compound, symmetry, case, functional, remark, result
reaction MoH2Cp2* → MoH2(Cp)* + (Cp)* on Si-terminated tetragonal MoSi2(112) precovered with 19.4 Mo per nm², -, A = 1.65 nm², optB88-vdW//rev-vdW-DF2, the same calculation in rev-vdW-DF2 missed its lab check on clean surfaces' barriers; the surface itself rearranges; the clean surface's value is doubtful; DFT didn't follow the whole path, "change in transition-state energy from the clean surface, with both energies relative to the gas -3.60 eV"
"surface-bound HfF₃ on (210)-oriented HfSi (silicon termination, axial lengths b < c < a)", -, -, rev-vdW-DF2, this method missed its lab check on binding energies, "ΔG of adsorption at 200 °C and a pressure of 10 Pa, harmonic adsorbate model -1.87 eV; ΔG of adsorption at 300 °C and a pressure of 10 Pa, harmonic adsorbate model -1.59 eV; ΔG of adsorption at 400 °C and a pressure of 10 Pa, harmonic adsorbate model -1.32 eV"
reconstructed C54 TiSi₂(001) slab with 3.8 I per nm² adsorbed, -, cell area 1.57 nm², r2SCAN+rVV10, "a rebuilt layer, which a real surface needn't reach; r2SCAN+rVV10's magnetism here may be an artefact", "average Bader charge, before surface modification, on surface Ti atoms that receive 1 added I 1.26 e; final-state mean Bader charge of surface titanium bonded to 1 added I 1.32 e; ⟨d⟩ before modification (intact back bonds to Si and Ti, surface Ti receiving 1 added I) 2.637 Å; mean bond distance ⟨r⟩ after surface treatment for the surviving backbonds to Si and Ti of a surface Ti atom with 1 newly attached I 2.687 Å"
Si vacancy with added 2 H near the interface of HfO2/SiO2 on Si(001), -, "3.0 Å below the upper SiO₂/Si(001) interface (interface 1), in the Si", DFT (r2SCAN), one site in one model; this method missed its lab check, "Si–H separation at charge state 0 1.479 Å; ωe of the Si-H stretch, charge state 0 2220 cm-1; anharmonic Si–H stretching frequency, charge state 0 2137 cm-1; harmonic vibrational frequency of the Si-D stretch, charge 0 1597 cm-1; anharmonic stretch wavenumber of the Si-D bond, charge 0 1555 cm-1"
gaseous GeMeCl, -, name: chloro(methyl)germanium, binary-encounter-Bethe (BEB) theory on G0W0 levels//ωB97X-D3(BJ), this method missed its lab check, peak electron-impact TICS 10.7 Å²
unpassivated IrO₂(110) surface, -, "etch step *OH + *OH → *O + H2O(g) (H2O forming from OH and a neighbouring OH; once the site has reacted with 2 HCl), cell area 1.20 nm²", rev-vdW-DF2//r2SCAN+rVV10, not checked against measurements; a better way to the gas may need less; a structure isn't fully relaxed; its electronic state is in doubt, E_des of the gaseous product 1.94 eV
reaction of adsorbed MeCp with adsorbed O to give cyclo[C(CH₂)CHCHCHCH]* and OH* on Rh(100), -, -, RPBE//rev-vdW-DF2, -, ΔE‡ from the separately adsorbed reactants 0.84 eV
"lead interstitial in hydrogenated silicon nitride glass (SiN:H), 20 at.% hydrogen", -, mean of per-cell minimum-energy sites, DFT (r2SCAN), not checked against measurements; the glass is a bond-switching model; the guest binds to a flaw of the glass in some cells; inside a band, (4+/2+) CTL above the VBM -0.34 eV
orthorhombic (Pca2_1) HfO₂(001) ferroelectric capacitor with Ti-terminated TiN(111) electrodes at zero bias, -, "8 cation planes thick, rock-salt TiN strained to fit the film, abrupt single-domain model, polarization counted from cubic fluorite, with 1 O added for each outermost cation at its top interface, polarized away from the top interface", RPBE on r2SCAN+rVV10 geometries, the same calculation in HSE06 missed its lab check, Φn (P pointing away from the interface) 1.44 eV; n-type Schottky barrier with polarisation pointing towards the interface 1.22 eV; EF − EV at the interface that the polarisation points away from 3.11 eV; EF − EV at the interface that the polarisation points towards 3.33 eV
m-ZrO₂, -, "Pd(Zr) defect, M_tot = 0 μ_B at q = 0, M_tot = 1 μ_B at q = -1", HISS, such values missed their lab check, "vertical luminescence energy for conduction-band electron capture, initial defect charge 0 2.14 eV; vertical optical transition energy for electron ionization at q = -1 4.87 eV"
hydroxylated anatase TiO₂(001) surface with a terminal OH density of 4.7 nm⁻², -, "reaction O-Ti(NMe2)3* + O3 → O-Ti(NMe2)2(NMeCH2-OOOH)* (oxidant's insertion; following O-H* + Ti(NMe2)4 → O-Ti(NMe2)3* + HNMe2; the grafted Ti is bonded to one O of the surface), surface supercell of 1.28 nm²", RPBE//r2SCAN+rVV10, not checked against measurements; the starting surface has a lower form, energy of the product relative to the separated reactants -1.14 eV
α-quartz GeO2, P3121, "Si on Ge's site next to Si on Ge's site, charge 0, atom: O with 2 Si at 1.62 to 1.63 Å, 1.6 Å from the defect", DFT (r2SCAN), -, QTAIM atomic charge of O in the ground state -1.62 e; defect-induced change in the Bader charge on oxygen -0.36 e
gas-phase dissociative ionization e⁻ + CrO2(OEt)2 → CrO2(OEt) + OEt⁺ (rearranged) + 2 e⁻, -, -, ωB97M-V//ωB97X-D3(BJ), not checked against measurements; the double hybrid and the other functionals disagree, thermochemical threshold Eth(0 K) 9.04 eV
non-crystalline La₂O₃, -, "reaction La-O + H2 → La-H + H-O of one molecule with one La-O bond, for one representative 2.41 Å La–O bond, attacked La coordinated by 7 O, leaving O by 3 La, at 104° and 122° to the breaking bond", r2SCAN on r2SCAN+rVV10 geometries, "barely checked against measurements; a learned potential made the glass; other bonds change too; probably about 0.2 eV too low, to judge by coupled cluster on molecules; the search is unsure in glasses with a metal; the attacked bond doesn't fully break; includes a lasting rearrangement of the glass; the product is barely a minimum", ETS (vs. free gas + empty glass) 1.07 eV
amorphous oxide of In and Ga in the atomic ratio 2:1, -, "In atom (bonded to 4 O; 3.41 Å from the defect) at interstitial H (charge -1; as H on metal; nearest metals In at 1.7 Å, Ga at 2.6 Å, In at 2.8 Å, In at 3.0 Å and In at 3.4 Å)", DFT (r2SCAN), "such values missed their lab check, which had only other elements; a learned potential made the glass; usually not the lowest form at this charge; includes a lasting rearrangement of the glass", QCC C_Q for In-115 -190 MHz; EFG asymmetry parameter η 0.46
Co(Me-amd)2 adsorbed on Si-terminated CoSi2(111) precovered with 5.4 CH3 per nm², -, "1.49 nm² cell, Me-amd: N,N'-dimethylacetamidinate", r2SCAN+rVV10//rev-vdW-DF2, "the same calculation in rev-vdW-DF2 missed its lab check on clean surfaces; the surface itself rearranges; an adsorbed state may be short-lived; may be bound too weakly, as this method favours another spin", adsorption energy ΔE_ads (exothermic negative) -3.05 eV; adsorption energy difference from the bare surface (positive if weaker) 1.16 eV
Mn_4/GaN(101̄0) (clean surface), -, "best structure from the search, no reaction with the substrate", DFT (PBEsol), the same calculation in r2SCAN+rVV10 missed its lab check; the intact adatom is only metastable; a much lower form may have been missed; the flat form isn't level, binding energy per atom relative to isolated adatoms (positive = bound) 0.55 eV; detachment energy of one atom to an isolated adatom 1.44 eV
2H-MoSe₂, -, Pdᵢ defect, hybrid DFT (HSE06), a lower state may be missing; a further charge may be stable; this method missed its lab check, single stable charge state of the dopant 0.00 e
4H-SiC, P6₃mc, "C(Si)-C(Si), lowest-energy configuration for each charge state", hybrid DFT (HSE06), not checked against measurements, "ΔEf (q = +1, EF = E_VBM) at a hydrostatic volume change ΔV/V0 = +1.5% 334 meV; change in defect formation energy at +2% biaxial strain in the (001) plane for charge state +1, with the Fermi level at the VBM 716 meV; formation energy at -1% strain under [100] uniaxial stress relative to the unstrained crystal, charge state +1, energetically most favourable orientation, Fermi level at the valence band maximum -156 meV; formation energy at +1% strain under [100] uniaxial stress relative to the unstrained crystal, charge state +1, energetically most favourable orientation, Fermi level at the valence band maximum 101 meV"
hydroxylated bixbyite In₂O₃(111) with 3.4×10¹⁴ cm⁻² bridging OH groups, -, "reaction O-H* + Hf(NEtMe)4 → O-Hf(NEtMe)3* + HNEtMe (first ligand exchange), surface supercell of 1.78 nm²", HSE06-D3(BJ)//r2SCAN+rVV10, "r2SCAN+rVV10 missed its lab check on barriers; a barrierless path may exist; the path ends above the lowest product, and the step's own rise may be far lower", "max(Ej − Ei) over all states i and later states j of the reaction path, including the desorbed state 1.15 eV"
"O3 adsorbed on hydroxylated tetragonal SrTiO3(001), SrO-ended, with 3.3 OH that bridge two Sr and 3.3 lattice OH per nm²", -, "coverage 0.83 per nm², reacted: split into O2 (on Sr) and O (on O and Sr), 1 O-O bond opened", rev-vdW-DF2//r2SCAN+rVV10, "not checked against measurements; the real surface's reconstruction is left out; the surface is metastable, as it has a lower form; other products may be lower", "energy of reactive adsorption from the gas phase, negative for exothermic adsorption -1.21 eV"
Ag at the Σ5 (310)[001] symmetric tilt grain boundary in bcc Mo, -, "substituting for Mo, 3.19 solute atoms per nm²", LAK + Landauer transport, the same calculation in r2SCAN missed its lab check on pure metals' clean boundaries; may not be converged, "RA_doped − RA_clean 0.478 fΩ m²; areal resistance 1.18 fΩ m²; electron reflection coefficient R (mean) 58.3 %; area-normalised Landauer conductance, G/A 0.4935 ×10¹⁵ S/m²"
aqueous acid attack by H₃O⁺ on cluster-modeled Y₂O₃ (Y(OH)₂(H₂O)-OY(OH)₂(H₂O)) with hydrolytic Y-O bond rupture, -, "hydrolytic pathway, 1 M etchant, 3 added explicit waters", ωB97M-V/C-PCM//B3LYP-D4, "this method missed its lab check; the metal has fewer neighbors than in many solids, so may react far more easily than its film; the metal may hold too few waters; ωB97M-V's barriers on metals are below measured ones; forms with a further bridge, which can be much lower, were left out", Gibbs energy of activation at 25 °C taken as the largest increase from the reactants or any preceding minimum 65.7 kJ mol⁻¹; log10 of the pseudo-first-order Eyring rate constant per bond in s⁻¹ at 25 °C and 1 mol/L etchant 1.3
"S-substituted GaAlAs₂ (P-4m2, 3.12% of As atoms replaced, dopant density 6.8×10²⁰ cm⁻³)", -, "chemically ordered alloy, periodic neutral impurities, r2SCAN lattice of the undoped host, spin-orbit coupling neglected", LAK on r2SCAN geometries, not checked against measurements, electron–dopant scattering potential (rms matrix element × cell volume) for states 1.11 Å⁻¹ apart and 0.00 eV from the band edge 100 eV Å³